| compound | symmetry | system | theory | remark | result |
|---|---|---|---|---|---|
| corundum (aluminium oxide) | - | Zn_Al–Zn_Al, ground-state structure at each charge state q | HSEsol | the spin is unsure; the supercell may bias an open shell's anisotropy; not checked against measurements | min eig(Pij), elastic dipole tensor, q = +1, EF − E_VBM = 0 (positive for expansion) 9.7 eV; elastic dipole P_mid (intermediate eigenvalue, positive for outward expansion of the crystal), charge +1, EF = VBM 11.6 eV; maximum eigenvalue of the elastic dipole tensor Pij for q = +1 and EF = E_VBM (positive = expansive) 17.7 eV |
| amorphous oxide of In and Zn in the atomic ratio 1:1 | - | Zn atom (bonded to 4 O; 3.84 Å from the defect) at an O vacancy with one H 3.6 Å away (charge -1; as H on metal; the missing O was bonded to 1 In and 3 Zn; the metals nearest to the vacant site are In at 2.0 Å, Zn at 2.1 Å, In at 2.4 Å, In at 2.6 Å and Zn at 3.1 Å) | DFT (r2SCAN) | such values missed their lab check; a learned potential made the glass; it may ionize in a larger cell; metals trap two of the electrons, and in HSE06 such forms are almost never as stable as charge +1 | C_Q(⁶⁷Zn) 19.1 MHz; asymmetry parameter η of the electric field gradient tensor 0.20 |
| O/Ru(0001) at θ = 1/4 ML, hcp hollow sites, (2×2) | - | band of the up-and-down vibration of H bonded to three Ru (one mode per cell) at the reacting site after the step RuCp2 → C10H9Ru* + H* (RuCp2 dissociates at a C-H bond of a ring), cell area 1.0 nm² | r²SCAN+rVV10 | such values missed their lab check in r2SCAN+rVV10; the product may have lower forms | ω_harm 1203 cm⁻¹; harmonic frequency with H replaced by D 852 cm⁻¹ |
| (101) surface of α-cristobalite SiO2 with 4.9 Q³ silanols/nm² | - | band of the O-H stretch of weakly hydrogen-bonded OH bonded to Si (the lower in wavenumber of 2 such; one mode per cell) at the reacting site before the step O-SiMe3* + SiCl4 → O-SiCl3* + SiMe3Cl (earlier: SiMe3(NMe2) binds at O-H and loses NMe2 as HNMe2), cell area 1.6 nm² | r²SCAN+rVV10 | such values missed their lab check in r2SCAN+rVV10; rough for a hydrogen-bonded group | Morse-estimated fundamental ν01 3499 cm⁻¹ |
| elementary step HI_ad → H_ad + I_ad on the Mo(110) surface in the presence of 2.7 coadsorbed CH2CHCH2 per nm² | - | surface cell area 1.12 nm² | harmonic transition-state theory on rev-vdW-DF2 | this method missed its lab check on clean surfaces' barriers; any barrier to entering the layer is left out | decadic logarithm of the reactive sticking coefficient at 300 °C in the absence of blocking by the layer 0.0 |
| CC(O)CHC(CF)O adsorbed on Al/Cu-terminated η2-CuAl(001) (axes b < c < a) | - | - | RPBE//rev-vdW-DF2 | the same calculation in rev-vdW-DF2 missed its lab check; the surface itself rearranges; some starts fell apart, so it may be short-lived | E_f (vs. CH4(g), H2O(g), HF(g), H2(g)) 9.34 eV |
| hydroxylated monoclinic HfO2(-111), with 2.3 terminal OH and 2.3 bridging OH per nm² | - | F atom (bonded to C) of intact adsorbed CF2, coverage 0.76 per nm² | PBEsol ΔSCF on r²SCAN+rVV10 geometries | not checked against measurements; at best metastable, as a reacted form is lower; a bond of the surface opens | chemical shift ΔEb of the fluorine 1s binding energy relative to fluorine bonded to carbon in CF2 vapour -4.23 eV |
| CH3-precovered Ir(211) (8.2 CH3 per nm²) with adsorbed CH2 | - | surface cell area 1.09 nm² | RPBE//rev-vdW-DF2 | the same calculation in rev-vdW-DF2 missed its lab check on clean surfaces; the layer rearranges into a higher form than its reference, and a lower one may exist | formation energy with CH4(g) and H2(g) as reference states 2.18 eV; weakening of adsorption relative to the clean surface (positive if weaker) 1.74 eV |
| breaking of the Si-Ge bond in a cluster model of SiGe, Si(GeH3)(OH)2-GeH3, on reaction with HF in the aqueous phase | - | 6 added explicit waters, c(etchant) = 1 mol/L, along the associative path | LC-ωPBE-D3(BJ)/SMD//B3LYP-D4 | this method missed its lab check; the change with temperature is unreliable; ωB97M-V's barriers for Ge and SiGe are far above those from measured etch rates | log10 of the reaction rate per bond in 1/s from the Eyring equation at 80 °C with 1 M etchant 1.2 |
| amorphous In-Zn oxide (In:Zn = 1:5) | - | Zn atom (bonded to 4 O at 1.92 to 2.01 Å), defect-free, quenched sample 3 | HSE06 on r²SCAN geometries | such values missed their lab check; a learned potential made the glass; the sign means little, as η is near 1 | C_Q(⁶⁷Zn) -15.2 MHz |
| non-crystalline CaMgSi2O6 | - | reaction Ca-O + NH3 → Ca-NH2 + H-O of one molecule with one Ca-O bond, one 2.36-Å bond chosen as typical, the Ca under attack bonded to 6 O, the departing O to 1 Si, 1 Mg and 1 Ca at 104° and 129° to that bond | rev-vdW-DF2 on r²SCAN+rVV10 geometries | not checked against measurements; a learned potential made the glass; other bonds change too; the search is unsure in glasses with a metal | E(pre-reaction complex) − E(empty glass) − E(free molecule) -0.27 eV |
| the gas-phase dissociation Mo(CO)5(py) → Mo(CO)5 + pyridine | - | py: pyridine | ωB97M-V//ωB97X-D3(BJ) | not checked against measurements | bond dissociation energy at 0 K 1.34 eV |
| ordered Ga0.75Al0.25P | P-43m | point defect B_i, alloy with ordered site occupancies | hybrid DFT (HSE06) | a lower state may be missing; a further charge may be stable; this method missed its lab check | lower end of the stable charge-state range -1 e |
| OH/H-terminated Ge(100)-(2×1) (one of each per dimer, all OH on the same side of the dimer row) | - | Sn atom (in C6H18N3Sn; bonded to 3 N, and to O of the surface) of the adsorbed product of the step O-H* + Sn(NMe2)4 → O-Sn(NMe2)3* + HNMe2, surface concentration Γ = 0.78 nm⁻² | r²SCAN ΔSCF on r²SCAN+rVV10 geometries | not checked against measurements; the product may have lower forms | initial-state part of the Sn 3d5/2 shift (relative to Sn bonded to 4 N in gaseous Sn(NMe2)4) 0.85 eV |
| zinc-blende ZnS | F-43m | point defect Ta_i | DFT (r2SCAN) | the spin is unsure; a lower state may be missing | number of unpaired electrons (q = +5) 0.0; number of unpaired electrons (q = +4) 1; number of unpaired electrons (q = +3) 2; number of unpaired electrons (q = +2) 3; number of unpaired electrons (q = +1) 2; number of unpaired electrons (q = -1) 0.0 |
| a-ZrO2 between two TiN(001) contacts (5.2 extra O/nm²) | - | Zr atom (bonded to 6 O at 2.08 to 2.25 Å and 1 N at 2.72 Å; 1.9 Å from the defect's centre; 2.7 Å into the amorphous ZrO2 from the electrode's outer plane) at an O vacancy (2.0 Å into the amorphous ZrO2 from the electrode's outer plane) in a stack | r²SCAN ΔSCF | atoms' shifts narrowly missed their lab check; one small model of the interface; includes a wider rearrangement of the stack; atoms move off their sites; the defect has rebonded away from its first site; a final state screened by an electron from the metal, up to 1 eV under the poorly screened one; without the defect, a final state screened by an electron from the metal, up to 1 eV under the poorly screened one | Zr 3d binding energy shift with respect to the same atom without the defect 0.07 eV |
| a-In-Sn-O (In:Sn = 9:1) containing an H_i defect | - | mean over samples, Fermi level at the conduction band minimum, against ½H2 | HISS | a learned potential made the glass; not checked against measurements | ΔEf of the most stable configuration among the sites, q = +1 -1.31 eV; E_form at the most stable site (q = -1, hydride only for q = -1) 0.89 eV |
| the reaction SiI3N(C(CH3)(NCH(CH3)2))(CH(CH3)2)* → iPr-amd* + SiI3* on Ni/Si-terminated NiSi(010) (axes b < a < c) | - | iPr-amd: N,N'-diisopropylacetamidinate | harmonic transition-state theory on optB88-vdW//rev-vdW-DF2 | the same calculation in rev-vdW-DF2 missed its lab check on barriers; the surface itself rearranges; a lower path, on which other bonds change too, may exist; only an estimate, as no saddle converged; further bonds break past the saddle | log10 γ at 300 °C, γ = reaction probability per gas-surface collision -3.6 |
| Si2N2O | Cmc21 | C on N's site next to C on N's site, charge +2, atom: Si with 1 O at 1.58 Å, 1 N at 1.65 Å and 2 C at 1.75 to 1.94 Å, 1.8 Å from the defect | r²SCAN ΔSCF | such values missed their lab check; the frozen core may make Si's shifts 10 to 20% too large | Si 2p core-level binding energy shift from the defect-free crystal 1.03 eV; initial-state term of ΔEB(Si 2p) (defective minus perfect crystal) 1.41 eV; final-state term of the Si 2p CLS (referenced to the defect-free bulk) -0.38 eV |
| amorphous indium gallium zinc oxide with an atomic ratio of In:Ga:Zn = 1:4:1 | - | Ga atom (bonded to 5 O and 1 H; to 5 O without the defect; 1.92 Å from the defect) at an O vacancy holding one H (charge -1; as H on metal; the missing O was bonded to 2 Ga; nearest metals Ga at 1.9 Å, Ga at 2.3 Å, Zn at 2.6 Å, Ga at 2.9 Å and Zn at 3.0 Å) | LAK on r²SCAN geometries | such values missed their lab check; a learned potential made the glass; metals trap two of the electrons, and in HSE06 such forms are almost never as stable as charge +1 | C_Q (e²qQ/h) of ⁷¹Ga 29.1 MHz |
| amorphous In-Zn oxide (In:Zn = 1:3) | - | Zn atom (neighbours O at 1.80, 1.86 and 2.05 Å; nearest metal Zn at 3.01 Å; 2.32 Å from the defect) at an O vacancy (charge +2; the missing O was bonded to 1 In and 3 Zn; nearest metals Zn at 2.3 Å, Zn at 2.3 Å, Zn at 2.5 Å, In at 2.5 Å and Zn at 3.1 Å) | DFT (r2SCAN) | such values missed their lab check; a learned potential made the glass; includes a lasting rearrangement of the glass; the sign means little, as η is near 1 | C_Q(⁶⁷Zn) 49.6 MHz; asymmetry parameter η of the electric field gradient tensor 0.93 |
| aluminium nitride | - | Y_Al–Mg_Al, charge 0, spin 1/2, about Cs symmetry, nucleus: N with 3 Al at 1.85 to 1.88 Å and 1 Y at 2.14 Å, 3.7 Å from the atom with the most spin, mean of 2 alike | DD-PBE0 on HSE06 geometries | - | ¹⁴N isotropic hyperfine coupling constant 0.68 MHz; dipolar hyperfine coupling T of ¹⁴N (A∥ = A_iso + 2T) 1.17 MHz; e²Qq/h (¹⁴N) -1.05 MHz; Voronoi spin population of the atom 0.021 electrons |
| Si(100)-(2×1):F with one F on each dimer atom | - | etch step F(g) → F (on its neighbour Si), with the surface's Si-Si parted (the first reaction of F• near the C-Si back bond of (*Si)CF3; once the site has reacted with 2 F2; C in place of the reacting Si atom), 1.18 nm² surface cell | HSE06-D3(BJ)//r²SCAN+rVV10 with a ωB97M-V cluster correction | not checked against measurements | reaction energy with the separated reactants as the zero of energy -3.43 eV |
| amorphous MgSiO3 with one added La atom | - | ensemble mean over amorphous models, lowest-energy site in each | DD-PBE0 on r²SCAN geometries | not checked against measurements; a learned potential made the glass; a charge between them is left out, as it didn't stay on the guest | (3+/1+) thermodynamic transition level above the valence band edge 5.71 eV |
| gas-phase protolysis Co(EtCp)2 + HI → Co(EtCp)I + EtCpH | - | EtCpH: 1-ethylcyclopentadiene | transition-state theory with Eckart tunneling on ωB97M-V//ωB97X-D3(BJ) | this method missed its lab check on rates; needs a change of spin, so may be far slower | high-pressure-limit log10 reaction probability per collision at 100 °C on the quartet surface -12.6; high-pressure-limit log10 reaction probability per collision at 200 °C on the quartet surface -10.7; high-pressure-limit log10 reaction probability per collision at 300 °C on the quartet surface -9.5; high-pressure-limit log10 reaction probability per collision at 400 °C on the quartet surface -8.7 |
| rutile stannic oxide | - | point defect Sc_Sn, charge +1, spin 1, about C2v symmetry, nucleus: Sn with 6 O at 2.01 to 2.18 Å, 2.18 Å from the atom with the most spin, mean of 2 alike | hybrid DFT (HSE06) | the isotropic part lacks core polarization | Fermi contact term of the ¹¹⁹Sn hyperfine interaction 54.4 MHz; axial component b of the tin-119 hyperfine tensor (A∥ = A_iso + 2b) 2.81 MHz |
| amorphous Al2O3/amorphous SiO2 heterostructure | - | O atom (bonded to 2 Al at 1.71 to 1.76 Å with an angle of 128°; 3.6 Å from the defect's centre; 3.6 Å into the amorphous Al2O3 from the other interface) at an O vacancy (charge -2; 4.4 Å into the amorphous Al2O3 from the interface) in a stack | PBEsol ΔSCF on HSE06 geometries | atoms' shifts narrowly missed their lab check; one small model of the interface; includes a wider rearrangement of the stack | O 1s binding energy shift relative to the average inside the defect-free amorphous Al2O3 -2.28 eV; O 1s initial-state shift with respect to the average binding energy in the interior of the amorphous Al2O3 without the defect -2.03 eV; final-state relaxation component of the oxygen 1s photoemission shift from the average line inside the amorphous Al2O3 before the defect is introduced -0.25 eV |
| O vacancy with added H near the interface of SiO2 on Si0.75Ge0.25(001) strained to Si | - | at a depth of 5.6 Å in amorphous SiO2 from interface 1 | hybrid DFT (HSE06) | one site in one model; this method missed its lab check | isotropic 29Si hyperfine splitting constant of the atom bearing the most spin density, in the 0 charge state -1269.2 MHz |
| α-quartz germanium oxide | P3_121 | point defect Y_Ge, charge +2, spin 3/2, about C1 symmetry, nucleus: Ge with 4 O at 1.74 to 1.79 Å, 1.79 Å from the atom with the most spin | PBEsol on HSE06 geometries | a lower, rearranged state exists; a state with opposed spins is lower; the ground state is unsure; the sign means little, as η is near 1 | e²qQ/h of ⁷³Ge 9.41 MHz |
| RuSi | Pm-3m | Pd migration by the vacancy mechanism, on Si's site, paired with a vacancy of Si | RPBE on r²SCAN geometries | not checked against measurements; may not be converged with the cell's size | vacancy–solute binding energy, positive for attraction -0.11 eV |
| gas-phase Rh(Me-amd)(CO)2 + O -> Rh(CH3NC(CH2)NCH3)(CO)2 + OH | - | Me-amd: N,N'-dimethylacetamidinate | transition-state theory with Eckart tunneling on PBE0-D3(BJ)//ωB97X-D3(BJ) | not checked against measurements; overstated, as the saddle lies below the reactants | common logarithm of the high-pressure limiting rate coefficient in cm³ molecule⁻¹ s⁻¹ at 100 °C -9.9; common logarithm of the high-pressure limiting rate coefficient in cm³ molecule⁻¹ s⁻¹ at 200 °C -10.6; common logarithm of the high-pressure limiting rate coefficient in cm³ molecule⁻¹ s⁻¹ at 300 °C -11.0; common logarithm of the high-pressure limiting rate coefficient in cm³ molecule⁻¹ s⁻¹ at 400 °C -11.3 |
| amorphous indium gallium zinc oxide with an atomic ratio of In:Ga:Zn = 2:1:2 | - | O atom (bonded to 1 In, 2 Ga and 1 Zn; to 1 In, 1 Ga and 2 Zn without the defect; 2.05 Å from the defect) at an O vacancy (charge +2; the missing O was bonded to 2 In, 1 Ga and 1 Zn; nearest metals Ga at 2.1 Å, Zn at 2.4 Å, In at 2.4 Å, In at 2.7 Å and Ga at 3.0 Å) | DFT (r2SCAN) | such values missed their lab check; a learned potential made the glass; includes a lasting rearrangement of the glass; the sign means little, as η is near 1 | C_Q(¹⁷O) -2.60 MHz; asymmetry parameter η of the electric field gradient tensor 0.96 |